r2SCAN+rVV10 on rescaled r2SCAN geometries gives C at a vacancy trap on the N sublattice of TaN (space group P-62m) (C next to 5 Ta) (remark: not checked against measurements; the lowest interstitial has a host atom off its site, which may take a high barrier to reach; in the undisturbed crystal it would dissolve less, bind to vacancies much more strongly and perhaps move faster) a binding energy of interstitial carbon to the vacancy excluding ZPE (positive for attraction) of 4.48 eV and a C–vacancy binding energy (relative to interstitial C, positive for attraction, with r2SCAN ZPE correction) of 4.48 eV.
RPBE on rescaled r2SCAN geometries gives C trapped at a vacancy of Zr in ZrSi2 (space group Cmcm) (C next to 3 Si and 1 Zr) (remark: not checked against measurements) a binding energy of interstitial carbon to the vacancy excluding ZPE (positive for attraction) of 1.10 eV and a C–vacancy binding energy (relative to interstitial C, positive for attraction, with r2SCAN ZPE correction) of 1.11 eV.